{"compound": "orthorhombic Ga2InPtLa", "space_group": "#22", "method": "HISS", "calculated E_gap [eV]": 0.00}